First-principles data

crystal, space group, system, functional, E_form [eV]
LuBi2O4Cl, P4/mmm, "neutral Bi interstitial, 32-atom cell, from the pure elements", GGA-PBE, 4.96